Q: What does r2SCAN+rVV10 on rescaled PBEsol geometries give for the solute Sn on the (110) surface of W [Im-3m] (unreconstructed, with the step along [1-11], on the vicinal (5 4 -1) surface with terraces 11.6 Å wide, one Sn per 8.2 Å of step) (remark: this method missed its lab check)?
A: The energetic preference for the best step site over the best terrace site (positive for accumulation at steps) is 0.50 eV, the change in step line energy upon Sn segregation from the terrace to the step edge is -60 meV/Å, the base-10 logarithm of the occupation of the most favourable step site relative to the most favourable terrace site (dilute Boltzmann approximation, 25 °C) is 8.4, the base-10 logarithm of the occupation of the most favourable step site relative to the most favourable terrace site (dilute Boltzmann approximation, 200 °C) is 5.3 and the base-10 logarithm of the occupation of the most favourable step site relative to the most favourable terrace site (dilute Boltzmann approximation, 400 °C) is 3.7.